First-principles data

We ran DFT (r2SCAN) on tungsten carbide (WC) in P-6m2 (structure type WC, shear plane (0001), shear direction [2-1-10], other σ_ij = 0) and found that its length of the most stretched W–C bond at 0% shear strain is 2.199 Å, its length of the most stretched W–C bond at 1.4% shear strain is 2.213 Å, its length of the most stretched W–C bond at 3.5% shear strain is 2.234 Å, its length of the most stretched W–C bond at 7% shear strain is 2.272 Å, its length of the most stretched W–C bond at 10.5% shear strain is 2.314 Å and its length of the most stretched W–C bond at 14% shear strain is 2.359 Å.